[PBEsol] body-centered cubic Ta: lattice constant a = 3.280 Å; vs experiment: a = 3.298 Å (cI2)
[PBEsol] SrBa in Cmmm, no. 65: lattice constant a = 4.792 Å, lattice constant b = 6.739 Å, lattice constant c = 6.744 Å, density = 3.430 g/cm³, mean distance to the nearest neighbour = 4.135 Å, shortest distance between two atoms = 4.135 Å
[PBEsol] CeRbOSe in Pmm2, no. 25, As incorporated on the Se sublattice (As_Se), +1.2% biaxial strain in the (001) plane (indexed on the ordered cell), 25% As doping: lattice constant a = 4.001 Å, lattice constant b = 5.483 Å, lattice constant c = 5.612 Å, mean distance from the doped site to its 2 nearest neighbours = 2.834 Å, change in volume per atom = 0.448 %
[PBE] Al₂NiPt in Pmn2₁, no. 31: lattice constant a = 4.147 Å, lattice constant b = 5.218 Å, lattice constant c = 5.213 Å, density = 9.061 g/cm³, mean distance to the nearest neighbour = 2.513 Å, shortest distance between two atoms = 2.481 Å
[PBEsol] Co2PtSi6 in P-3m1: lattice constant a = 3.797 Å, lattice constant c = 9.773 Å, density = 6.552 g/cm³, mean distance to the nearest neighbour = 2.292 Å, shortest distance between two atoms = 2.239 Å
[PBE] PdCoFe in I4mm, no. 107: lattice constant a = 2.812 Å, lattice constant c = 9.830 Å
[PBE] NbTaLi₂O₆ in R3, no. 146, Na incorporated on the Li sublattice (Na_Li) (site 1 of 2), substituted fraction x = 1/8: lattice constant a = 5.246 Å, lattice constant c = 13.95 Å, mean distance from the doped site to its 6 nearest neighbours = 2.338 Å, change in volume per atom = 2.146 %
[PBEsol] Zr₄C₃N in R3̄m, no. 166: lattice constant a = 3.286 Å, lattice constant c = 32.12 Å
[PBEsol] CuNa₂LiSe₂ in P6̄m2, no. 187, Cl incorporated on the Se sublattice (Cl_Se) (next to 3 Li), Cl doping level: 5.56%: lattice constant a = 4.162 Å, lattice constant c = 7.986 Å, mean distance from the doped site to its 3 nearest neighbours = 2.359 Å, change in volume per atom = 1.649 %
[PBE] rock-salt SnAs, Ge incorporated on the As sublattice (Ge_As), substituted fraction x = 1/16: lattice constant a = 5.806 Å, mean distance from the doped site to its 6 nearest neighbours = 2.897 Å, change in volume per atom = -0.105 %
[PBEsol] ZnNi₂O₄ in I4₁/a, no. 88: lattice constant a = 5.797 Å, lattice constant c = 8.067 Å, density = 6.046 g/cm³, mean distance to the nearest neighbour = 1.909 Å, mean distance from Zn to its 4 nearest neighbours = 1.956 Å
[PBE] zinc-blende AlP in F4̄3m, no. 216, Te incorporated on the P sublattice (Te_P), substituted fraction x = 1/16: lattice constant a = 5.538 Å, mean distance from the doped site to its 4 nearest neighbours = 2.703 Å, change in volume per atom = 1.804 %
[PBEsol] SnIn₄S₈ in R3m, no. 160, Sb incorporated on the S sublattice (Sb_S) (next to 2 In and 1 Sn), substituted fraction x = 1/16: lattice constant a = 7.463 Å, lattice constant c = 18.71 Å, mean distance from the doped site to its 3 nearest neighbours = 2.968 Å, change in volume per atom = 0.591 %
[PBEsol] AuSn, (10-10) film, about 8 Å thick: lattice constant a = 4.336 Å, lattice constant b = 5.539 Å, mean distance to the nearest neighbour = 2.780 Å, height between the outermost atoms = 5.848 Å
[PBE] CuNiTe2, (10-10) film, about 7 Å thick: lattice constant a = 4.136 Å, lattice constant b = 5.324 Å, mean distance to the nearest neighbour = 2.588 Å, height between the outermost atoms = 5.855 Å
[r2SCAN] SnHfSi₂O₈ in I4̄m2, no. 119, In incorporated on the Si sublattice (In_Si) (site 1 of 2), In doping level: 25%: lattice constant a = 6.623 Å, lattice constant c = 6.272 Å, mean distance from the doped site to its 4 nearest neighbours = 1.991 Å, change in volume per atom = 7.464 %
[r2SCAN] GaScMgO₄ in R3m, no. 160: lattice constant a = 3.304 Å, lattice constant c = 25.06 Å
[PBE+D3(BJ)] HfSSe in P3m1, N substituting for S, 1 in 9: lattice constant a = 3.624 Å, lattice constant c = 5.935 Å, mean distance from the doped site to its 3 nearest neighbours = 2.044 Å, change in volume per atom = -1.671 %
[PBEsol] Zn₅CdO₆ in P3m1, no. 156, Al incorporated on the Zn sublattice (Al_Zn) (site 2 of 5), substituted fraction x = 1/20: lattice constant a = 3.258 Å, lattice constant c = 16.17 Å, mean distance from the doped site to its 4 nearest neighbours = 1.811 Å, change in volume per atom = -0.182 %
[PBEsol] W3MoO12 in P4mm: lattice constant a = 5.298 Å, lattice constant c = 7.926 Å
[PBEsol] Zn₂Mg₃O₅ in C2/m, no. 12, Li incorporated on the Zn sublattice (Li_Zn), substituted fraction x = 1/6: lattice constant a = 9.906 Å, lattice constant b = 2.976 Å, lattice constant c = 7.304 Å, mean distance from the doped site to its 6 nearest neighbours = 2.157 Å, change in volume per atom = -1.174 %
[PBEsol] CdAg₂Li, (110) thin film, film thickness ~9 Å: lattice constant a = 4.534 Å, lattice constant b = 6.426 Å, mean distance to the nearest neighbour = 2.753 Å, height between the outermost atoms = 7.689 Å
[PBE] InScN₂ in C2/m, no. 12: lattice constant a = 10.80 Å, lattice constant b = 3.264 Å, lattice constant c = 5.630 Å, density = 6.364 g/cm³, mean distance to the nearest neighbour = 2.276 Å, β of the conventional cell = 99.23 °
[LDA] Ge₃Si₃N₈ in R3, no. 146: lattice constant a = 9.341 Å, lattice constant c = 5.736 Å